DFT results

Crystal	Space group	System	Theory	Remark	Result
dissociation of adsorbed cyclo[CH(SiH3)CHCHCHCH] into adsorbed Cp and SiH3 on the Si-terminated (112) surface of tetragonal MoSi2	-	-	rev-vdW-DF2	a much lower path may exist	Si-C bond length in the transition state (breaking bond) 2.08 angstrom; magnitude of the imaginary frequency at the transition state in the rigid-slab approximation 135 cm-1; net adsorbate charge at the transition state from Bader analysis -0.21 e; zero-point energy correction to the forward activation energy -0.06 eV
β-Si3N4(0001) with 6.0 F and 6.0 NH per nm², after adsorbing 4.0 HF per nm²	-	1.50 nm² cell	r2SCAN+rVV10	a rebuilt layer, which a real surface needn't reach	Bader charge state (average net charge) of newly added F attached to 1 Si -0.88 e; r(F-Si), average bond length for added F atoms bonded to 1 Si 1.589 angstrom
an isolated pair of neutral Sb and Pt atoms	-	lowest electronic state found, relative to the separate atoms	scalar-relativistic PBE0	not checked against measurements; lacks spin-orbit coupling, which matters here	pair interaction energy at an interatomic distance of 1.2 Å 132.9 eV; pair interaction energy at an interatomic distance of 1.3 Å 84.80 eV; pair interaction energy at an interatomic distance of 1.4 Å 53.66 eV; pair interaction energy at an interatomic distance of 1.5 Å 32.81 eV; pair interaction energy at an interatomic distance of 1.6 Å 19.27 eV; pair interaction energy at an interatomic distance of 1.8 Å 4.860 eV
Ti	P63/mmc	vacancy-trapped nitrogen, N neighboring 6 Ti, incl. vacancy formation, μ_N from N2(g)	PBEsol on rescaled r2SCAN geometries	not checked against measurements; a site further from the vacancy may bind it more	E_sol (no ZPE) -1.84 eV; energy of solution corrected for zero-point vibrations using r2SCAN frequencies -1.81 eV